Simulation summary

We ran r2SCAN-D4//ωB97X-D3(BJ) on electron ionization of gaseous Ru(CO)3(PF3) with neutral loss of Ru(CO)3 to leave PF3⁺ and 2 free electrons (remark: not checked against measurements) and found that its thermodynamic threshold (T = 0 K) is 12.78 eV.
When Sn_Zn with added H near the a-Al2O3/a-InGaZn4O7 interface (within non-crystalline InGaZn4O7, 0.3 Å from interface no. 1) is calculated with HSE06 (remark: one site in one model; its depth differs with its charge; not checked against measurements), the energy change on passivation, atoms exchanged with H2 molecules, Fermi level at midgap of amorphous InGaZn4O7 (negative if exothermic) is -1.32 eV.
When Mo(CO)6 adsorbed on pristine C54-TiSi2(001) (1.57 nm² supercell) is calculated with r2SCAN+rVV10 (remark: includes a rearrangement of the surface; the adsorbed molecule has a nearly broken bond; the slab has a lower form), the shift in the slab cell's dipole moment caused by adsorption (positive end towards vacuum counted as positive) is -0.83 e Å, the adsorption-induced work function change is 0.93 eV, the ZPE correction to the adsorption energy is -0.01 eV and the adsorption entropy ΔS_ads at 250 °C and 1 bar, harmonic approximation is -236 J/(mol K).
When the band of the symmetric Si-Cl stretch of Cl bonded to Si (mixed with the Ge-Si stretch of Si bonded to three Cl and Ge; skeletal bend at Si bonded to three Cl and Ge; one mode per cell) at the reacting site after the step SiCl2(g) + Cl* → SiCl3* (at a surface Ge atom next to Ge) on Cl-covered Si(001)-2×1 (2.4 nm² cell) is calculated with PBEsol (remark: the product may have lower forms), the ⟨d⟩ of the stretching bonds is 2.041 angstrom.
When Si substituting for N at the (111) coherent twin boundary in BN [F-43m] (rotation twin, q = -1) is calculated with r2SCAN (remark: not checked against measurements), the dopant segregation energy at the site closest to the fault plane, taken from the side of the polar fault with the lower dopant energy, negative values meaning segregation is favored is -0.078 eV and the minimum segregation energy over sites near the planar fault, for the side of the polar fault on which the defect has the lower energy, negative if bound to the fault is -0.109 eV.
We ran B2GP-PLYP-D3(BJ)//ωB97X-D3(BJ) on the gas-phase dissociation Mo(CO)(PMe3) → Mo(PMe3) + CO (remark: not checked against measurements; spin-contaminated; a ground state's spin is unsure) and found that its BDE(0 K) is 1.95 eV.
When P incorporated on the O sublattice in sapphire (Al2O3) (q = +1) is calculated with r2SCAN (remark: such values missed their lab check, which had only other elements), the initial-state Al 2p core-level shift ΔEB with respect to the perfect crystal for the atom at 2.1 Å from the defect centre is -0.22 eV, the aluminum 2p initial-state core-level shift (CLS) in binding energy with respect to the pristine crystal, for the one atom with the lower value among 2 inequivalent types 2.2 Å from the center of the defect is -0.15 eV, the Al 2p BE(defective) − BE(pristine), initial state only, single atom, higher-valued of 2 kinds of site at 2.2 Å from the defect centre is 0.35 eV, the initial-state Al 2p core-level shift ΔEB with respect to the perfect crystal for the atom at 2.3 Å from the defect centre is 0.16 eV, the initial-state Al 2p core-level shift ΔEB with respect to the perfect crystal for the atom at 3.0 Å from the defect centre is 0.58 eV and the initial-state Al 2p core-level shift ΔEB with respect to the perfect crystal for the atom at 3.1 Å from the defect centre is 0.63 eV.
We ran HSE06 on Sn incorporated on the As sublattice in zinc-blende GaAs [F-43m] (q = -1) and found that its isotropic on-site force constant of Sn is 12.6 eV/Å².
We ran ωB97M-V//ωB97X-D3(BJ) on the pre-reactive complex for the oxidative addition reaction W(CO)5 + HCl → WHCl(CO)5 in the gas phase (multiplicity: singlet) (remark: not checked against measurements) and found that its H_rel (298 K, separated reactants as zero) is -61.7 kJ mol⁻¹.
We ran r2SCAN on a freestanding 1.84-nm-thick (111)-oriented thin film of Al [Fm-3m] (8 monolayers, 300 K, transport along [10-1], projected onto atomic spheres) and found that its G_layer/G_total (ballistic, layer 1 from the top) is 14.2 %, its G_layer/G_total (ballistic, layer 2 from the top) is 12.1 %, its G_layer/G_total (ballistic, layer 3 from the top) is 12.0 % and its G_layer/G_total (ballistic, layer 4 from the top) is 11.7 %.
We ran HSE06 on r2SCAN geometries on an O atom (bonded to 2 Ga and 1 Zn; 3.04 Å from the defect) at an O vacancy holding two H (charge +2; as one H on metal and a hydroxyl; the missing O was bonded to 3 In and 1 Zn; nearest metals In at 2.0 Å, In at 2.3 Å, In at 2.4 Å, Zn at 2.4 Å and Zn at 3.0 Å) in amorphous form of InGaZnO4 (remark: such values missed their lab check; a learned potential made the glass) and found that its ¹⁷O quadrupole coupling C_Q (eQV_zz/h) is 4.52 MHz.
We ran r2SCAN+rVV10 on the ligand transfer F* + AlCl(CH3)2 → CH3* + AlFCl(CH3), which hands CH3 to a top Sc atom (originally bonded to 5 F) on fivefold site on the (100) surface of ScF3 (1.62 nm² surface cell) (remark: this method missed its lab check on barriers; a higher saddle may lie on the way; a lower path may exist; the barrier may be largely the molecule's release from another site; the product has a lower form) and found that its effective activation energy Ea,eff (largest uphill climb from any state to a later one, desorption included) is 3.65 eV.
When O incorporated on the Se sublattice adjacent to O incorporated on the Se sublattice in 2H-WSe2 [P63/mmc] (2H polytype, at the measured lattice, charge 0, atom: W with 2 O at 2.07 Å and 4 Se at 2.53 to 2.54 Å, 2.1 Å from the defect) is calculated with r2SCAN ΔSCF (remark: such values missed their lab check, which had only other elements), the W 4f core-level shift relative to the perfect crystal is 0.55 eV, the W 4f initial-state CLS vs. defect-free bulk is 0.53 eV and the final-state contribution to the W 4f core-level shift relative to the perfect crystal is 0.02 eV.
We ran ωB97M-V/SMD//B3LYP-D4 with no outer waters on the aqueous conversion of [MoO2(C6H6O7)(OH)]⁻ (distorted octahedral, singlet, ligand bound by 1 alcohol O and 2 carboxyl O, protonated at carboxyl O ×2) to [MoO2(C6H6O7)(OH)(H2O)]⁻ (octahedral, singlet, ligand bound by 1 alcohol O and 1 carboxyl O, protonated at carboxyl O ×2) (balanced by liquid water; ligand, in any protonation state: citrate) (remark: not checked against measurements) and found that its standard Gibbs energy change (ΔG°, 25 °C) is 7.9 kJ mol⁻¹.
We ran scalar-relativistic r2SCAN on the Sn–Te pair (neutral atoms, isolated) (lowest-energy state found, zero impact parameter, as a function of c.m. collision energy) (remark: not checked against measurements) and found that its classical turning point at 1000 eV is 0.736 angstrom and its classical turning point at 3000 eV is 0.530 angstrom.
We ran r2SCAN+rVV10 on Al0.67Sc0.33N (wurtzite), La content 16.7% of cation sites ((0001) film, biaxial strain ε = -2%, one quasi-random cation arrangement in an Al24Sc16La8N48 cell) (remark: this method missed its lab check) and found that its ordinary component of the high-frequency dielectric tensor, E ⊥ c is 5.86 and its electronic dielectric constant along [0001] is 5.97.